When a supported 3-atom Pt cluster on hydroxylated m-HfO2(-111) bearing 2.3 terminal and 2.3 bridging OH groups per square nanometre (lowest form found, unreacted with the surface) is calculated with r2SCAN+rVV10 (remark: this method missed its lab check), the binding energy per atom relative to isolated adatoms (positive = bound) is 0.20 eV, the per-atom energy with the bulk metal as zero is 2.03 eV and the per-atom atomization energy of the supported cluster, to free atoms and the bare surface is 4.08 eV.
When F interstitial migration in wurtzite beryllium oxide (space group P63mc) (path: the lowest for long-range travel, charge +1) is calculated with hybrid DFT (HSE06) (remark: a rival form or path lies close; not checked against measurements), the activation volume for migration (positive when the barrier increases with pressure) is -0.4 Å^3, the rate of change of the diffusion barrier with equibiaxial tensile strain in the (001) plane is 70 meV/%, the minimum strain derivative of the migration barrier over orientations, uniaxial stress along [100] (tensile strain positive) is -13 meV/% and the upper limit over orientations of the slope of hopping barrier versus tensile strain, uniaxial loading along [100] is 105 meV/%.
We ran r2SCAN+rVV10 on an m-Hf0.5Zr0.5O2 (-111) slab in vacuum (P21/c, 6 cation layers) (Hf and Zr in alternate planes, bare, doped with 1 Y for Hf and 1 interstitial H per 44 Å² cell, dopants in the middle layers) (remark: not checked against measurements) and found that its mean change on doping in the bond vectors of cation layer 1, counted from the surface, mean of both faces is 0.03 Å, its mean change on doping in the bond vectors of cation layer 2, counted from the surface, mean of both faces is 0.04 Å and its mean change on doping in the bond vectors of cation layer 3, counted from the surface, mean of both faces is 0.09 Å.
When an In atom (bonded to 4 O; to 5 O without the defect; 1.90 Å from the defect) at an O vacancy (charge 0; the missing O was bonded to 2 In and 1 Zn; nearest metals In at 1.7 Å, In at 1.9 Å, Zn at 2.0 Å, Zn at 2.9 Å and Ga at 3.6 Å) in amorphous In-Ga-Zn oxide (In:Ga:Zn = 2:1:2) is calculated with DFT (r2SCAN) (remark: not checked against measurements; a learned potential made the glass; with the core hole its sign may differ), the In 1s BE shift (initial state only) vs. mean In BE of the defect-free film is -0.07 eV and the initial-state In 1s core-level binding energy shift relative to the same atom in the defect-free structure is 0.65 eV.
We ran rev-vdW-DF2 on the reaction N2H4* → NH2NH* + H* on Ru(0001) precovered with 5.9 Cl per nm² (1.02 nm² cell) (remark: this method missed its lab check on clean surfaces' barriers; any barrier to entering the layer is left out) and found that its apparent activation energy relative to the gas-phase reactant is -0.64 eV.
We ran r2SCAN + one-dimensional multiphonon theory with HSE06 coupling on the complex formed by a substitutional C atom and a substitutional N atom in alpha-germanium (net spin 1 μB at charge 0 and 0 μB at charge -1) (remark: other routes probably dominate; such values missed their lab check badly, and real capture can be far faster) and found that its direct nonradiative multiphonon electron capture cross section at T = 300 K, initial charge state 0 is 9.2e-16 cm².
We ran r2SCAN+rVV10 on anatase-type TiO2 with Ti-site co-doping by 1 Be and 2 Sb per 16 formula units (lowest arrangement found, stress-free, space group P1) (remark: not checked against measurements) and found that its maximum atomic displacement of O relative to its ideal position is 0.32 Å.
When a Ga atom (bonded to 4 O; 3.05 Å from the defect) at an O vacancy holding one H (charge -1; as H on metal; the missing O was bonded to 3 Ga; nearest metals Ga at 1.7 Å, Ga at 1.7 Å, Ga at 2.0 Å, Ga at 3.3 Å and Ga at 3.3 Å) in Ga2O3 in the amorphous state is calculated with HSE06 on r2SCAN geometries (remark: such values missed their lab check; a learned potential made the glass; metals trap two of the electrons; the sign means little, as η is near 1), the C_Q(⁷¹Ga) is -21.8 MHz.